DFT results

crystal & space group & case & theory & remark & result \\
\hline
CoNi2Te2 & Ibam & (010) surface, 20.7 Å film & HISS & - & average DOS within approximately ±0.2 eV of the Fermi level 0.318 states/eV per atom \\
Ag5Sn & Cmmm, #65 & (1 0 0) surface plane, thickness t = 6.3 Å & LDA (VWN) & - & average DOS within approximately ±0.2 eV of the Fermi level 0.381 states/eV per atom \\
Mg2ScZn & I4/mmm, #139 & (1 0 0) surface plane, thickness t = 9.0 Å & SOGGA & - & average DOS within approximately ±0.2 eV of the Fermi level 0.664 states/eV per atom \\
Ta3V2Mo3 & Immm, #71 & - & hybrid DFT (HSE06) & - & average DOS within approximately ±0.2 eV of the Fermi level 0.640 states/eV per atom \\
Ag4In & R-3m, #166 & - & HSE12s & doubtful & average DOS within approximately ±0.2 eV of the Fermi level 0.233 states/eV per atom \\
Ti6RhCu & I4/mmm & - & HISS & - & average DOS within approximately ±0.2 eV of the Fermi level 0.581 states/eV per atom \\
TiTaMoRh & F-43m, #216 & - & optB88-vdW & - & average DOS within approximately ±0.2 eV of the Fermi level 0.518 states/eV per atom; average band velocity magnitude at EF 3.444 10⁵ m/s \\
Sc2Ti2Sn2N & I4/mmm, #139 & (0 0 1) surface plane, thickness t = 14.7 Å & r2SCAN+rVV10 & - & average DOS within approximately ±0.2 eV of the Fermi level 0.710 states/eV per atom \\
Ti6Sn2O & P-3m1, #164 & (0001) surface plane, thickness t = 18.9 Å & DFT (LDA) & - & average DOS within approximately ±0.2 eV of the Fermi level 1.195 states/eV per atom \\
SrIrZn2 & P6_3/mmc, #194 & - & DFT (PBEsol) & - & average DOS within approximately ±0.2 eV of the Fermi level 0.553 states/eV per atom \\
Y2IrIn & P4/mmm & (110) surface, 12.1 Å film & vdW-DF3-opt1 & doubtful & average DOS within approximately ±0.2 eV of the Fermi level 0.632 states/eV per atom \\
ScCr2Ga4 & I4/mmm, #139 & (1 0 1) surface plane, thickness t = 11.8 Å & DFT (r2SCAN) & doubtful & average DOS within approximately ±0.2 eV of the Fermi level 0.434 states/eV per atom; spin polarization near the Fermi level -16.61 % \\
CoCu5Al4 & C2/m, #12 & (0 1 0) surface plane, thickness t = 5.9 Å & DFT (r2SCAN) & - & average DOS within approximately ±0.2 eV of the Fermi level 0.462 states/eV per atom; maximum local spin moment 1.833 μB \\
MgScRhPd & F-43m, #216 & (1 1 0) surface plane, thickness t = 11.2 Å & vdW-DF3-opt1 & - & average DOS within approximately ±0.2 eV of the Fermi level 0.518 states/eV per atom \\
Bi5Se8 & F-43m, #216 & (0 0 1) surface plane, thickness t = 6.0 Å & hybrid DFT (HSE06) & - & average DOS within approximately ±0.2 eV of the Fermi level 0.360 states/eV per atom \\
V5GaAl2 & - & (100) thin film, thickness ≈ 9 Å, indexed as {110} in the underlying tetragonal cell, Zn substituted for the outermost Al & DFT (r2SCAN) & - & average DOS within approximately ±0.2 eV of the Fermi level 0.801 states/eV per atom \\
Y2SbTe & R-3m, #166 & - & hybrid DFT (HSE06) & - & average DOS within approximately ±0.2 eV of the Fermi level 0.347 states/eV per atom; average band velocity magnitude at EF 7.517 10⁵ m/s \\
BaRhZn2 & R3m, #160 & (11-20) surface plane, thickness t = 8.7 Å & DFT (PBEsol) & - & average DOS within approximately ±0.2 eV of the Fermi level 0.480 states/eV per atom \\
Ir2CoNi & I-4m2, #119 & (1 0 0) surface plane, thickness t = 5.4 Å & hybrid DFT (HSE06) & - & average DOS within approximately ±0.2 eV of the Fermi level 0.433 states/eV per atom; spin polarization near the Fermi level 1.77 %; maximum local spin moment 2.248 μB \\
NiSe2 (nickel diselenide) & P-3m1, #164 & isolated sheet, layer count 2 & LDA (VWN) & - & average DOS within approximately ±0.2 eV of the Fermi level 0.497 states/eV per atom \\
Zr2S3 & R-3, #148 & (11-20) surface plane, thickness t = 9.2 Å & DFT (LDA) & - & average DOS within approximately ±0.2 eV of the Fermi level 0.459 states/eV per atom \\
Sr2Ni4GeSi & P-3m1, #164 & - & WC & - & average DOS within approximately ±0.2 eV of the Fermi level 0.621 states/eV per atom \\
Rb2TcCl2I4 & C2/m, #12 & (1 1 0) surface plane, thickness t = 18.3 Å & DFT (PBEsol) & - & average DOS within approximately ±0.2 eV of the Fermi level 1.294 states/eV per atom \\
Fe3Si4 & C2/m & (010) surface, 3.6 Å film & HISS & - & average DOS within approximately ±0.2 eV of the Fermi level 0.217 states/eV per atom; spin polarization near the Fermi level 48.60 %; maximum local spin moment 2.940 μB \\